{"formula": "molybdenum platinum silicide (MoPt2Si3)", "sg": "Pmc21, no. 26", "case": "neutral Pt vacancy (VPt) (5-fold site), 24-atom supercell, elemental reference states", "xc": "MACE-MPA-0 (machine-learned potential)", "defect formation enthalpy ΔHf [eV]": 2.13}
{"formula": "calcium aluminum silicide (CaAl2Si2)", "sg": "P-3m1, no. 164", "case": "neutral Ca vacancy (VCa), 30-atom supercell at +1% equibiaxial strain parallel to (0001), pure elements as reservoirs", "xc": "LDA", "remark": "doubtful: it includes the strain energy of another functional's geometry", "defect formation enthalpy ΔHf [eV]": 3.78}
{"formula": "Hf2NbCN2", "sg": "P3m1, no. 156", "case": "neutral Nb vacancy (VNb), 24-atom supercell, elemental reference states", "xc": "GGA-PBEsol", "defect formation enthalpy ΔHf [eV]": 3.46}
{"formula": "TaWS4", "sg": "P-3m1", "case": "neutral S-on-Ta antisite, 36-atom cell, from the pure elements", "xc": "PBE+D3(BJ)", "defect formation enthalpy ΔHf [eV]": 5.29}